Simulation summary

Calculations on the reaction Hf* + 4 F* + 3 Sn(acac)2(g) → Hf vacancy + HfF(acac)3(g) + 3 SnF(acac)(g) at a top Hf atom (originally bonded to 6 F; already out on the surface, 6.3 Å from its lattice site) on fluorinated (-111) surface of monoclinic HfO2 with 18.3 F atoms per nm² (surface: rebuilt, cell area: 1.31 nm²) with r2SCAN+rVV10 (remark: this method missed its lab check on which materials etch; the surface has many rebuilt forms, and lower ones may exist; the surface is metastable, as it has a lower form) yield an energy change of the overall reaction per etched atom of 1.60 eV.
Calculations on an O atom (neighbours Zn at 1.97 Å (which has 3 O), Zn at 1.98 Å (4 O), Zn at 1.98 Å (3 O), Zn at 1.98 Å (4 O); 2.65 Å from the defect) at an O vacancy (charge 0; the missing O was bonded to 4 Zn; nearest metals Zn at 1.5 Å, Zn at 1.8 Å, Zn at 1.9 Å, Zn at 2.5 Å and Zn at 3.3 Å) in amorphous Ga-Zn oxide (Ga:Zn = 1:5) with r2SCAN (remark: not checked against measurements; a learned potential made the glass; with the core hole its sign may differ) yield an O 1s binding energy shift in the initial-state approximation, relative to the O mean in the pristine film of 0.03 eV and an initial-state ΔBE(O 1s) vs. the same atom without the defect of 0.33 eV.
With r2SCAN ΔSCF, we obtain for an In atom (neighbours O at 2.07, 2.18, 2.18, 2.29 and 2.31 Å; H at 1.91 Å; nearest metal In at 3.16 Å; 1.91 Å from the defect) at an O vacancy holding two H (charge 0; as two H on metals; the missing O was bonded to 4 In; nearest metals In at 2.1 Å, In at 2.2 Å, In at 2.4 Å, In at 2.9 Å and In at 3.9 Å) in a-In2O3 (remark: not checked against measurements; a learned potential made the glass) an In 3d core-level binding energy shift relative to the In average in the defect-free film of -0.14 eV.
Calculations on a vacant indium site near the boundary between the Al2O3 overlayer and arsenic-terminated In0.5Ga0.5As(001) (2.3 Å into In0.5Ga0.5As from interface 2, lower As-terminated (001) In0.5Ga0.5As against Al2O3, site bonded to 4 As) with TASK (remark: one site in one model; the defect moves or rebonds away from this site; includes a wider rearrangement of the stack; the same calculation in HSE06 missed its lab check) yield an E(+1/-2) − E_V, with E_V of In0.5Ga0.5As of 0.59 eV.
With r2SCAN on r2SCAN+rVV10 geometries, we obtain for an N atom (in C6H17N3Zr; bonded to 2 C and Zr; N-C 1.44 to 1.45 Å, N-Zr 2.04 Å; one of 2 alike) of the adsorbed product of the step O-Zr(NMe2)3* + H → O-Zr(NMe2)2(NMeCH2)* + H2 (earlier: Zr(NMe2)4 binds at O-H and loses NMe2 as HNMe2) on α-cristobalite SiO2(101) with 4.9 single silanols per nm² (coverage 0.61 per nm²) (remark: the product may have lower forms) a net Bader charge of the nitrogen atom in the ground state of -1.30 e, a Bader atomic charge q(N) in the core-hole final state, hole charge counted of -1.21 e, a core-hole-induced increase in the adsorbate's Bader electron count (overestimates CT) of 0.12 and a range of initial-state N 1s core-level shifts among like atoms (max − min) of 0.05 eV.
With PBEsol, we obtain for a V adatom on Pd(111) (remark: the same calculation in r2SCAN+rVV10 missed its lab check on metal adatoms; functionals disagree on its spin) an adatom binding energy relative to the free atom (negative = bound) of -5.389 eV.
With HSE06-D3(BJ)//r2SCAN+rVV10 with a ωB97M-V cluster correction, we obtain for the reaction H* + H* → H2(g) (recombinative desorption) at neighbouring atoms of two dimers in one row (Ge-H and Sn-H) on Ge(001)-2x1:H (2.56 nm² slab cell) (remark: r2SCAN+rVV10 missed its lab check on barriers) a ΔE‡ of 1.90 eV and a reverse activation barrier measured from the adsorbed final state of 0.59 eV.
Calculations on wurtzite Al0.67Sc0.33N(0001) sandwiched between short-circuited Ru(0001) electrodes (8 cation planes thick, ordered alloy with zigzag chains of the rarer cation, hcp Ru strained to fit the film, abrupt single-domain model, with 1/3 N added for each outermost cation at its top interface, polarized away from the top interface) with r2SCAN+rVV10 (remark: not checked against measurements) yield an internal electric field along the film normal (positive along the polarization) of -1.8 MV/cm.
With LDA, we obtain for a Janus monolayer of SnS-type Ge2STe with the GeS half above and the GeTe half below (undisplaced configuration, lattice relaxed independently) (remark: not checked against measurements; the gap closes away from the polar form, so it's sensitive to the k-mesh) a relative energy (polar phase set to zero) of 90.12 meV per 4-atom cell.
Calculations on solid C6H12BNO3 (SMILES C1C[N+]23CCO[B-]2(O1)OCC3) (molecular crystal, space group Pca21, 4 formula units per primitive cell) with r2SCAN+rVV10//rev-vdW-DF2 (remark: the same calculation in rev-vdW-DF2 missed its lab check on differences between like compounds; the molecule's bonding changes as it leaves the crystal) yield a static-lattice sublimation energy of 130.2 kJ/mol and a sublimation enthalpy ΔH_sub at 298 K of 123.2 kJ/mol.
With r2SCAN, we obtain for K on the Ga site (KGa) in β-Ga2O3 (C2/m) (Ga site with 6 O ligands, mean bond length 2.00 Å, net spin moment 1 μB when the charge is -1 and 0 μB when it is -2) (remark: one charge is never the lowest (negative U); the host also self-traps holes; such energies were too low in their lab check) a vertical emission energy for radiative hole capture at charge state -2 of 0.33 eV and a vertical hole photoionization energy of the defect in charge state -1 of 1.90 eV.
Calculations on an O atom (bonded to 1 In and 2 Ga at 1.82 to 2.10 Å) in amorphous InGaZnO_x (In/Ga/Zn molar ratio 1/4/1) (pristine structure from quench run 7) with r2SCAN with semicore states (remark: such values missed their lab check; a learned potential made the glass) yield a ¹⁷O QCC (C_Q) of 4.75 MHz.
With optB88-vdW//rev-vdW-DF2, we obtain for the reaction Ir(acac)(CO)2* → Ir(acac)(CO)* + CO* on Ir(111) precovered with 2.5 acac per nm² (1.61 nm² cell, acac: acetylacetonate) (remark: the same calculation in rev-vdW-DF2 missed its lab check on clean surfaces' barriers) an intrinsic activation energy of the surface step, from the adsorbed reactant of 0.21 eV, an energy of the activated complex relative to the reactant in the gas phase of -1.47 eV and an E_TS(covered) − E_TS(clean), both relative to the gas phase of 1.08 eV.
Calculations on the splitting of CoH(PF3)4* into CoH(PF3)3* and PF3* on the silicon-terminated (111) face of CoSi2 already carrying 5.4 adsorbed chlorine atoms per square nanometer (simulation cell of 1.49 nm² in the surface plane) with r2SCAN+rVV10//rev-vdW-DF2 (remark: the same calculation in rev-vdW-DF2 missed its lab check on clean surfaces' barriers; the barrier may be too high, as the path starts above the reactants' lowest state; only an estimate, as no saddle converged) yield an intrinsic activation energy of the surface step, from the adsorbed reactant of 2.32 eV, an energy of the activated complex relative to the reactant in the gas phase of 1.47 eV and an E_TS(covered) − E_TS(clean), both relative to the gas phase of 0.18 eV.
With rev-vdW-DF2//r2SCAN+rVV10, we obtain for the reaction H2O → OH* + H* (dissociative adsorption) on clean gold (111) surface (1.16 nm² slab cell) (remark: not checked against measurements) a pre-reaction adsorption energy, negative when bound of -0.22 eV, a reaction energy ΔE, separated reactants → product of 1.43 eV and a reaction energy at the most stable site found, from separated reactants to product of 1.27 eV.
With CCSD(T)//ωB97X-D3(BJ), we obtain for gas-phase ligand exchange between Ir(CH3)F5 and Al(CH3)3 to form Ir(CH3)2F4 and Al(CH3)2F (remark: not checked against measurements; strong spin-orbit coupling is left out) a heat of reaction ΔH at 298 K of -324.7 kJ/mol.
With r2SCAN+rVV10, we obtain for t-ZrO2:La (P42/nmc) with 12.5% La on the cation sublattice and 3.12% charge-compensating V_O on the O sublattice (in-plane lattice fixed to the polar phase's (001) plane at 0% biaxial strain, most stable orientation of this phase, one Zr28La4O62 special quasirandom structure) (remark: this method missed its lab check; the polar phase is strongly distorted) a total energy difference with respect to the Pca2_1 ferroelectric film of -27.7 meV per formula unit.
Calculations on the reaction Ru(C6H6)(chd)* → Ru(cyclo[CH2CHCHCHCHCH])(C6H6)* + H* on Ru(10-15) precovered with 5.9 CO per nm² (1.69 nm² cell, chd: 1,3-cyclohexadiene) with rev-vdW-DF2 (remark: this method missed its lab check on clean surfaces' barriers; an adsorbate's ring lies on the surface, and has nearly left its metal) yield an intrinsic activation energy of the surface step, from the adsorbed reactant of 0.50 eV.
With RPBE, we obtain for an Ir adatom on Mo(100) (remark: the same calculation in r2SCAN+rVV10 missed its lab check on barriers; the search for paths was incomplete; a lower site may have been missed; a saddle lies slightly off the traced path; the program warned about an electronic state) an E_a for hopping along the fast-diffusion direction of 1.039 eV and an adatom–surface atom exchange barrier, E_ex of 1.029 eV.
Calculations on an O atom (bonded to 3 Ga; 2.57 Å from the defect) at interstitial H (charge -1; as a hydroxyl; nearest metals Ga at 2.5 Å, Ga at 2.6 Å, In at 2.6 Å, Ga at 2.8 Å and In at 2.8 Å) in amorphous In-Ga mixed oxide with a molar In-to-Ga ratio of 1:2 with r2SCAN (remark: not checked against measurements; a learned potential made the glass; metals trap two of the electrons, and in HSE06 such forms are almost never as stable as charge +1; includes a lasting rearrangement of the glass; without the cell's charged background, about 0.2 eV higher per unit of positive charge; with the core hole its sign may differ) yield an O 1s binding energy shift in the initial-state approximation, relative to the O mean in the pristine film of 0.38 eV and an initial-state ΔBE(O 1s) vs. the same atom without the defect of 0.14 eV.
With r2SCAN+rVV10, we obtain for the reaction Zn-O + HBr → Zn-Br + H-O of one molecule with one Zn-O bond in InGaZnO4 (amorphous) (one representative bond, r = 1.98 Å, attacked atom Zn (neighbors O ×4), leaving atom O (neighbors Zn ×3, In ×1, angles to the bond 86°/109°/114°)) (remark: a learned potential made the glass) a theoretical zone-center band gap of the bare supercell before adding the molecule of 1.32 eV.
With RPBE on rescaled r2SCAN geometries, we obtain for an unsupported 0.2-nm-thick nanosheet with (010) faces, made of ruthenium silicide Ru2Si (Pnma) (1 monolayer) (remark: this method missed its lab check on elements' work functions) a Φ of 4.87 eV.
Calculations on an I atom (in I3Si; bonded to Si, and to Hf of the surface; one of 2 alike) of reacted SiI4 (split into I3Si (on Hf and O) and I (on Hf)) on clean monoclinic HfO2(-111) surface (at a coverage of 0.76/nm²) with HSE06 ΔSCF on r2SCAN+rVV10 geometries (remark: not checked against measurements; other products may be lower) yield an I 3d5/2 core-level shift (CLS) from the line of I bound to Si in gas-phase SiI4 of -0.53 eV.
Calculations on BOC(CH3)(CHC(CH3)(O))(a) fragmentation to acac(a) + B(a) on (111)-oriented platinum (acac: acetylacetonate) with r2SCAN+rVV10//rev-vdW-DF2 (remark: not checked against measurements) yield a reaction energy with each species adsorbed separately of 1.34 eV.
Calculations on the surface reaction Hf(NH)Cl3* + H* ⟶ Hf(NH)Cl2* + HCl* on the Hf/N-terminated HfN(100) slab with harmonic transition-state theory on RPBE//rev-vdW-DF2 (remark: freeing the products takes more than this barrier; the path's real top is probably higher; only an estimate, as no saddle converged; a reactant or product has no intact minimum) yield a log10 of the site-normalized forward rate constant in s⁻¹ at unit coverages, 200 °C of -19.2, a log10 of the site-normalized forward rate constant in s⁻¹ at unit coverages, 300 °C of -13.3 and a log10 of the site-normalized forward rate constant in s⁻¹ at unit coverages, 400 °C of -9.2.
With PBEsol on rescaled r2SCAN geometries, we obtain for P bound to the Al vacancy in Au-Al compound AuAl2 (Fm-3m) (P coordination: 4 Au + 6 Al, vacancy E_f included, P ref.: PH3 with H2 evolved, Al ref.: pure element) (remark: not checked against measurements) a solution energy without ZPE correction of 1.13 eV and a solution energy including r2SCAN zero-point energy of 0.94 eV.
Calculations on the reactant complex of the gas-phase protolysis Ti(N(CH3)2)2Cl2 + HCOOH → Ti(N(CH3)2)2(HCOO)Cl + HCl (calculated as a singlet) with PW6B95-D3(BJ)//ωB97X-D3(BJ) (remark: not checked against measurements) yield an enthalpy minus the summed enthalpies of the isolated reactants, all at 298 K of -39.1 kJ/mol.
Calculations on the complex formed by a vacancy on the Ga sublattice and Ge on the Ga site (VGa–GeGa) in hexagonal GaN (spin magnetic moments of 1 and 0 μB in charge states -1 and -2, respectively) with DD-r2SCAN + one-dimensional multiphonon theory with HSE06 coupling (remark: from an extrapolated curve; other routes probably dominate; such values missed their lab check badly, and real capture can be far faster) yield a direct non-radiative multiphonon capture cross-section for holes at 300 K, defect initially in charge state -2 of 1.2e-22 cm².
With r2SCAN+rVV10//rev-vdW-DF2, we obtain for the step Al(CH3)2* + CuI* → Al(CH3)2I* + Cu* on the η2-CuAl(001) surface terminated by Al/Cu (setting b < c < a) (remark: this method puts whole depositions too far uphill) a reaction energy with each species adsorbed separately of 0.40 eV.
With ωB97M-V//r2SCAN+rVV10, we obtain for the reaction O-H* + O-Zr(C5H5)(NMe2)2* → (O)2Zr(C5H5)(NMe2)* + HNMe2 (later ligand exchange; following O-H* + ZrCp(NMe2)3 → O-Zr(C5H5)(NMe2)2* + HNMe2; the grafted Zr is bonded to one O and one OH of the surface) on hexagonal La2O3(0001) hydroxylated to 10.0 OH/nm² (1.20 nm² slab cell) (remark: r2SCAN+rVV10 missed its lab check on barriers; may be largely strain; other bonds change too; the path ends above the lowest product, and the step's own rise may be far lower) an overall activation energy, largest rise from any state to a later one, with desorption included of 0.77 eV.
With G0W0@ωB97X-D3(BJ)//ωB97X-D3(BJ), we obtain for gaseous SiH2MeCl (name: chloro(methyl)silane) (remark: not checked against measurements) a BE of occupied level 8 (levels counted from the highest, degeneracies grouped) of 23.2 eV and a BE of occupied level 9 (levels counted from the highest, degeneracies grouped) of 25.2 eV.
With RPBE on r2SCAN geometries, we obtain for K on the Pt site (KPt) in Pt-Al compound PtAl2 (Fm-3m) (rich limits from the elemental reference phases or the onset of spontaneous vacancy formation, neglecting secondary compound phases) (remark: not checked against measurements) a K impurity formation energy in the Pt-rich limit, referenced to bulk K of 5.46 eV and a K impurity formation energy in the Al-rich limit, referenced to bulk K of 2.82 eV.